one Mg atom on free-standing pristine monolayer InSe; HSE06+rVV10 on r2SCAN+rVV10 geometries (remark: not checked against measurements; may not be converged; a lower state that displaces an atom of the sheet isn't counted); energy barrier for passing through the monolayer from its lowest-energy site: 1.14 eV
one Bi adatom on free-standing monolayer 1H-MoS₂ with one Mo replaced by Re; RPBE on r2SCAN+rVV10 geometries (remark: not checked against measurements; assumes that the spin changes freely); energy barrier for passing through the monolayer from its lowest-energy site: 7.13 eV
one Ru atom on free-standing monolayer 1H-MoS2 with three empty S columns about one ring; HSE06+rVV10 on r2SCAN+rVV10 geometries (remark: not checked against measurements; assumes that the spin changes freely; leaving the opening costs more); energy barrier for passing through the monolayer from its lowest-energy site: 1.09 eV
Mo adatom on free-standing 1L 1H-WS₂ with a WS6 nanopore (one W and all six S bonded to it absent); r2SCAN+rVV10 (remark: not checked against measurements; the empty opening is metastable; assumes that the spin changes freely; leaving the opening costs more); energy barrier for passing through the monolayer from its lowest-energy site: 0.41 eV
one Nb atom on defect-free freestanding single-layer 1T-SnS₂; RPBE on r2SCAN+rVV10 geometries (remark: not checked against measurements; may not be converged; assumes that the spin changes freely; a lower state that displaces an atom of the sheet isn't counted); energy barrier for passing through the monolayer from its lowest-energy site: 1.43 eV
single Al atom on free-standing ML 1T-SnS₂ with a top-bottom S vacancy pair at the shortest possible separation; RPBE on r2SCAN+rVV10 geometries (remark: not checked against measurements; a lower state that displaces an atom of the sheet isn't counted); energy barrier for passing through the monolayer from its lowest-energy site: 1.44 eV
one Zn atom on a free-standing GaSe monolayer missing one Se atom from its upper face; r2SCAN+rVV10 (remark: not checked against measurements; a lower state that displaces an atom of the sheet isn't counted); energy barrier for passing through the monolayer from its lowest-energy site: 1.85 eV
one zirconium atom on free-standing monolayer 1H-MoSe₂ with oxygen in place of one selenium of the upper face; RPBE on r2SCAN+rVV10 geometries (remark: not checked against measurements; the top is a crossing of two electronic states; the highest hop lies on one face, not in the crossing; a lower state that displaces an atom of the sheet isn't counted); energy barrier for passing through the monolayer from its lowest-energy site: 1.63 eV
single Sc atom on bicrystalline freestanding monolayer h-BN, 21.8° tilt boundary, 5-7 ring structure with N-N bonds; r2SCAN+rVV10 (remark: not checked against measurements; the highest hop lies on one face, not in the crossing); energy barrier for passing through the monolayer from its lowest-energy site: 3.52 eV
one Ga atom on free-standing pristine monolayer 1H-WSe2; r2SCAN+rVV10 (remark: not checked against measurements); energy barrier for passing through the monolayer from its lowest-energy site: 3.52 eV